tetragonal Al₃CoRh₂ [P4/mmm, #123] was studied in DFT-LDA, where its DOS within ~0.2 eV of EF equals 0.338 states/eV per atom and its maximum local spin moment equals 0.000 μ_B.

rhombohedral GaW₂C [R3m, #160] (on the lattice of Nb2GaC) was studied in HSE, where its DOS within ~0.2 eV of EF equals 0.488 states/eV per atom and its ⟨vF⟩ equals 6.002 10⁵ m/s.

orthorhombic Ni₃Y₂ [Cmce, #64] was studied in HSE, where its DOS within ~0.2 eV of EF equals 0.448 states/eV per atom, its GH equals 26.79 GPa, its isotropic Young's modulus in the Voigt–Reuss–Hill (VRH) scheme equals 73.85 GPa, its Voigt-Reuss-Hill Poisson ratio ν_VRH equals 0.379, its longitudinal wave speed cL in a polycrystal equals 4.496 km s⁻¹ and its aggregate shear-wave velocity VS equals 1.988 km s⁻¹.

Within GGA-PBEsol, InTe [Pm-3m] (at 6 GPa) is found to have a DOS within ~0.2 eV of EF of 0.604 states/eV per atom and a ⟨vF⟩ of 8.718 10⁵ m/s.